PtTi3 in Pm-3n / DFT-r2SCAN / density of states within about 0.4 eV of the Fermi energy: 1.162 states/eV per atom / Hill shear modulus: 57.86 GPa / Hill Young's modulus E_H: 155.8 GPa / elastic modulus C11: 261.6 GPa / elastic modulus C12: 122.9 GPa / elastic modulus C44: 51.26 GPa
Ir14PtAl3 in Pm, close pair / SG4 / density of states within about 0.4 eV of the Fermi energy: 0.871 states/eV per atom
τ-AlMn / TASK / density of states within about 0.4 eV of the Fermi energy: 0.547 states/eV per atom / degree of spin polarisation around E_F: -44.05 % / maximum local spin moment: 3.404 μ_B [measured: AlMn (τ, P4/mmm): ordered moment 1.94 μB (for Mn)]
Co4NbZr in F-43m, Zr-site W, 1 in 4 / DFT-PBEsol / density of states within about 0.4 eV of the Fermi energy: 1.399 states/eV per atom / degree of spin polarisation around E_F: -10.21 % / net spin magnetisation per cell: 5.082 μ_B / maximum local spin moment: 0.444 μ_B
In2Ag7Au3 in P3m1 / N12 / density of states within about 0.4 eV of the Fermi energy: 0.318 states/eV per atom
ordered Sr4.5Ca0.5Si3 in C2/m, Sr-site Sc (4-fold site), 1 in 18 / DFT-PBEsol / density of states within about 0.4 eV of the Fermi energy: 0.421 states/eV per atom
MoSi2 in Pnma, Mo-site Re, 25% Re / DFT-r2SCAN / density of states within about 0.4 eV of the Fermi energy: 0.183 states/eV per atom
ordered TaW0.5Mo0.5S4 in P-6m2, W-site Sb, 1 in 4 / HSE06+D3(BJ) (remark: doubtful: the cells may differ in a second way, such as a distortion that only some of them made, so their differences needn't come from the stated change) / density of states within about 0.4 eV of the Fermi energy: 0.279 states/eV per atom
AlCr2V3 in P4/mmm / AM05 / density of states within about 0.4 eV of the Fermi energy: 0.866 states/eV per atom
InLa2SrN in P2/m, In-site Pb, 1 in 6 / DFT-r2SCAN / density of states within about 0.4 eV of the Fermi energy: 0.420 states/eV per atom
Au4InSn2 in Pbam / DFT-PBEsol (remark: doubtful) / density of states within about 0.4 eV of the Fermi energy: 0.318 states/eV per atom
PbAgNa2Cl6 in R3, Cl-site S (site 2 of 2), 1 in 24 / HSEsol / density of states within about 0.4 eV of the Fermi energy: 0.195 states/eV per atom
MoLa2MgO6 in C2/m, Mg-site Sb, 1 in 4 / DFT-PBEsol / density of states within about 0.4 eV of the Fermi energy: 0.297 states/eV per atom / degree of spin polarisation around E_F: 95.29 % / net spin magnetisation per cell: 9 μ_B / maximum local spin moment: 1.283 μ_B
TiNb2Ru4Al in R-3m / N12 / density of states within about 0.4 eV of the Fermi energy: 0.667 states/eV per atom
GaWSrO5 in C2/c / v2-sregTM / density of states within about 0.4 eV of the Fermi energy: 0.351 states/eV per atom
Mo2W3Ta2 in C2/m, neutral Ta on the W site (14-fold site), 28-atom cell / DFT-HSE06 / density of states within about 0.4 eV of the Fermi energy: 0.448 states/eV per atom